crystal & space group & system & theory & remark & result \\
\hline
shorted metal-ferroelectric-metal structure of Pca2_1 Hf$_{0.5}$Zr$_{0.5}$O$_2$(001) with O-terminated RuO$_2$(100) as top and bottom electrodes & - & 10 cation planes thick, ordered alloy, rutile RuO2 strained to fit the film, abrupt single-domain model, polarization counted from cubic fluorite & LDA on r2SCAN+rVV10 geometries & the same calculation in HSE06 missed its lab check; sensitive to spin & electron barrier (interface that the polarization points away from) 3.05 eV; electron barrier (interface that the polarization points toward) 1.57 eV; hole barrier (interface that the polarization points away from) 0.91 eV; hole barrier (interface that the polarization points toward) 2.40 eV \\
GaAlSb2 & P-4m2 & Cd on Ga's site, an ordered alloy & r2SCAN+rVV10 with HSE06 band edges & this method missed its lab check & highest stable charge 0.00 e; lowest stable charge -1 e \\
hydroxylated hexagonal La2O3(0001), with 10.0 OH per nm² & - & C atom (in C4H10AlO; bonded to H, O and 2 C) of the adsorbed product of the step O-H* + AlMe2(OiPr) → O-AlMe(OiPr)* + CH4, coverage 0.83 per nm² & r2SCAN ΔSCF on r2SCAN+rVV10 geometries & not checked against measurements; one of several forms of this termination; the surface is metastable, as it has a lower form; the product may have lower forms & initial-state part of the C 1s shift (relative to C bonded to H, O and 2 C in gaseous AlMe2(OiPr)) -0.51 eV \\
amorphous GaZnO_x (Ga/Zn = 1/1) & - & O atom (bonded to 2 Ga and 1 Zn; 2.58 Å from the defect) at an O vacancy holding two H (charge 0; as two H on metals; the missing O was bonded to 2 Ga and 1 Zn; nearest metals Ga at 1.7 Å, Ga at 2.0 Å, Zn at 2.4 Å, Zn at 3.0 Å and Zn at 3.3 Å) & DFT (r2SCAN) & such values missed their lab check; a learned potential made the glass & quadrupole coupling C_Q of ¹⁷O 4.41 MHz; field-gradient asymmetry η 0.55 \\